Computed values

Q: What does r²SCAN give for the (100) surface of Ca4As2S in I-42d?
A: The surface energy per unit area is 0.68 J m⁻².

Task: estimate the r²SCAN result for the La2RhGe3(10-11) surface in P6/mmm, #191.
Answer: surface energy per unit area 1.18 J m⁻²

Task: estimate the r2SCAN+rVV10 result for the LiSCN(311) surface in Pnma, #62.
Answer: surface energy per unit area 0.27 J m⁻²

Q: What does r²SCAN give for the ThNi5(11-21) surface in P6/mmm, #191?
A: The surface energy per unit area is 2.08 J m⁻².